Calculated properties

r2SCAN predicts that O5 Ti2 V1 (space group Cmcm, No. 63) has a largest atom-resolved magnetic moment of 1.73 μB, a magnetisation μ_0M of 0.00 T, a magnitude of the spin polarisation of the Fermi-level density of states of 0.00 % and an energy gain of the FM state over the most stable alternative spin configuration of -5 meV per magnetic atom.
r2SCAN predicts that a Cu3 Ga1 In2 Se6(11-2) slab (space group C2, No. 5) has a surface energy of 0.4 J/m².
r2SCAN predicts that Al1 Au2 Ca1 (space group Pnma, No. 62) has a crystal density of 9.36 g/cm³, an energy relative to competing phases of 7 meV/atom, a cohesive energy (E_coh) of 3.87 eV/atom and a DOS at the Fermi level of 0.32 per eV per atom.
r2SCAN+U gives Li2Mn3(BO3)3 (space group P-1) a largest atom-resolved magnetic moment of 4.17 μB, a magnetisation μ_0M of 0.00 T and an energy gain of the FM state over the most stable alternative spin configuration of -3 meV per magnetic atom.
r2SCAN gives Ce1 Mn2 Si2 (space group I4/mmm, No. 139) a formation energy of -0.6 eV/atom.
r2SCAN's bands with HSE06's correction to the gap (with spin-orbit coupling) predicts that AgCd2GaSe2S2 (space group Cm) (temperature: 600, carriers: electrons, doping: 19) has a theoretical SOC-corrected band gap of 0.97 eV.
r2SCAN gives the (110) surface of Dy3GaS6 (space group Cmc21) a surface energy of 0.6 J/m².
r2SCAN+U predicts that Fe13 O30 Ti7 (space group P1, No. 1) has a crystal density of 4.88 g/cm³ and an energy relative to competing phases of 10 meV/atom.
r2SCAN predicts that Li5 O5 Sb1 (space group C2/m, No. 12) has a modulus of rigidity of 72 GPa and a Young's modulus E of 175 GPa.
r2SCAN gives Ac1 As1 O1 (space group P2221, No. 17) a crystal density of 7.15 g/cm³, an energy relative to competing phases of 49 meV/atom and a cohesive energy (E_coh) of 5.55 eV/atom.
TASK predicts that Al2 Ge1 Se1 (space group I-42d, No. 122) has a theoretical TASK lowest direct band gap minus fundamental band gap of 0.23 eV.
HSE06 predicts that SrLaGa3O7 (space group Cmm2) has a theoretical minimum direct band gap of 5.04 eV.
r2SCAN, from the optical spectrum gives C5 Ca4 Ni3 (space group C2/m, No. 12) an intraband plasma energy ħω_p of 1.65 eV.
r2SCAN gives double perovskite cesium sodium indium chloride a volume per atom of 30 Å^3/atom.
Boltzmann equation in r2SCAN+rVV10 predicts that MgGa2Se2S2 (space group R-3m) has a proportion of κ_L due to wave-like phonon tunnelling at 300 K (Boltzmann equation, r2SCAN) of 0.97 %, a r2SCAN Boltzmann-transport lattice thermal conductivity anisotropy (highest/lowest direction) at 300 K of 7.89, a worst-direction phonon thermal conductivity k_ph at 300 K (Boltzmann transport, r2SCAN) of 2.38 W/(m·K), a mean phonon Γ/ω at 300 K (r2SCAN BTE) of 1.18 % and an average lattice thermal conductivity at 300 K (r2SCAN+rVV10) of 13.3 W/(m·K).
r2SCAN+rVV10 gives bismuth antimonide (space group R3m, No. 160) a bulk modulus K of 38 GPa.
r2SCAN gives the (212) surface of ScRhGa3 (space group Pnma) a vacuum work function of 4.0 eV.
r2SCAN+rVV10 predicts that chalcopyrite silver gallium ditelluride has a lattice contribution to the thermal conductivity along a at 300 K (Boltzmann transport, r2SCAN functional) of 1.54 W/(m·K), a lattice thermal cond. κ_latt ∥ b (T = 300 K, r2SCAN, Boltzmann eq.) of 1.54 W/(m·K), a κ_ph ∥ c (300 K, BTE, r2SCAN) of 1.50 W/(m·K), a Λ_50 at 300 K (phonon BTE, r2SCAN) of 36.5 nm, an average LTC at 300 K excluding isotope scattering, from r2SCAN Boltzmann transport calculations of 1.53 W/(m·K) and a proportion of heat-carrying phonon scattering due to four-phonon interactions in an r2SCAN BTE calculation at 300 K of 26.3 %. When AgGaTe2 (I-42d) is measured, the thermal conductivity is 1 W/(m K) (chalcopyrite, 300 K).
r2SCAN+rVV10 gives Rb2Pd3Se4 (space group Fddd) a volume per atom of 26 Å^3/atom.
HSE06 predicts that ZnWO4 (space group P2/c) (remark: without LO-TO splitting) has an ω_max(Γ) of 927 cm-1. Experiment gives it a highest zone-centre phonon of 906.9 cm⁻¹ (wolframite, 298 K, highest Raman-active mode, Ag; infrared modes not listed, Raman spectroscopy).
r2SCAN+rVV10 gives an As1 Ba1 In1(111) slab (space group P4/nmm, No. 129) a surface energy of 0.5 J/m².
r2SCAN+U gives Mg5O2(AsO4)2 (space group P-1) a crystal density of 3.57 g/cm³.
r2SCAN predicts that an Ag5 Li5 Mg2(20-3) slab (space group C2/m, No. 12) has a surface energy of 0.8 J/m².
PBEsol gives ordered Mg0.5Hg0.5Te (space group I-42d, No. 122) (temperature: 300) a lattice thermal conductivity along the most conductive direction at 300 K from the Boltzmann transport equation with PBEsol of 0.91 W/(m·K), an average κ_L at 300 K without isotope scattering (PBEsol, phonon BTE) of 0.91 W/(m·K), a PBEsol-BTE ratio of four-phonon to total scattering for heat-transporting modes at T = 300 K of 32.6 %, a phonon mean free path at 50% cumulative lattice thermal conductivity at 300 K (BTE, PBEsol) of 51.8 nm, a lattice thermal conductivity along the a axis at 300 K from the Boltzmann transport equation with the PBEsol functional of 0.90 W/(m·K) and a κ_L along b at 300 K (BTE, PBEsol) of 0.90 W/(m·K).